Calculated properties

tetragonal Zn2SiTe4 (space group I-42m) / HSE06 with spin–orbit coupling / undoped conductivity over relaxation time (900 K) 0.00017 ×10¹⁸ per Ω m s